DFT results

formula; space group; system; expt.; method; remark; εs
tetragonal Ag2ZnI4 (silver zinc iodide); #82; -; -; r²SCAN; -; 6.6
orthorhombic Hf3SiO8; #71; -; -; r²SCAN; doubtful: two programs disagree under PBEsol; 33.8
orthorhombic Sc4S3O4; #38; -; -; r²SCAN; -; 27.4
trigonal BeBaPH; #156; -; -; GGA-PBEsol; -; 14.8
triclinic ordered ZnAl0.75Ga0.25AsO; #1; -; -; GGA-PBEsol; doubtful; 15.7
monoclinic KBiO2 (potassium bismuth oxide); #15; (010)-plane biaxial strain: +3%, cell clamped out of plane; -; r²SCAN; -; 16.5
orthorhombic NbAu3Se2Te2; #35; using the Ag3NbSe2Te2 cell parameters; -; GGA-PBEsol; doubtful; 10.4
tetragonal ZnSiN2; #122; -; -; SOGGA; -; 9.5
orthorhombic KLi2F3 (potassium lithium fluoride); #71; -; -; GGA-PBEsol; -; 8.0
Ca2LaTaO6; R-3; -0.8% biaxial strain in the (0001) plane; unstrained Ca(La0.5Ta0.5)O3 (alloy, perovskite, P21/c): static permittivity 23 (ceramic, microwave frequency); r²SCAN; -; 28.4
tetragonal BaMgSnSe4 (barium magnesium tin selenide); #125; -; -; r²SCAN; -; 8.2
monoclinic Li2SrGeS2Se2; #5; -; -; r²SCAN; -; 9.7
tetragonal ordered BaZr0.5Ti0.5N2; #82; using the Ba2HfZrN4 cell parameters; -; r²SCAN; -; 24.4
Co4P4SeS3; R3; -; -; LDA+U; -; 22.6
chalcopyrite GaAgS2; #122; -1.5% axial strain in the [001] direction; unstrained GaAgS2 (chalcopyrite, I-42d): static permittivity 8.37; GGA-PBEsol; doubtful; 10.2
tetragonal ZnLiPO4; #82; +1% strain along [100], no Poisson relaxation; -; GGA-PBEsol; -; 5.9
tetragonal Ca4PbTe5 (calcium lead telluride); #139; -; -; r²SCAN; -; 25.9
RbLiZn3O4; Cm; -; -; GGA-PBEsol; -; 11.3
rhombohedral ordered ZnSn0.5Si0.5O3; #146; -; -; r2SCAN+D3(BJ)-ATM; -; 16.9
trigonal Na2TiF6 (sodium titanium fluoride); #162; -; -; r²SCAN; -; 6.0
tetragonal RbAgC2 (rubidium silver carbide); #123; -; -; r²SCAN; -; 5.6
trigonal Rb2LiAlH6 (rubidium lithium aluminum hydride); #164; -; -; r²SCAN; -; 7.3
tetragonal Al2Se5 (aluminum selenide); #87; +1% axial strain in the [100] direction; -; r²SCAN; -; 23.7
tetragonal AlAgSiSe4; #82; -2% axial strain in the [001] direction; -; r²SCAN; -; 8.6